DFT results

DFT-r2SCAN run on K2AcF5 (space group Cmcm, No. 63) finished: atomic volume = 19.0 A^3/atom
DFT-HSE06 run on wurtsalt ZnZrN2 (space group P3m1, No. 156) finished: enthalpy of formation = -1.02 eV atom⁻¹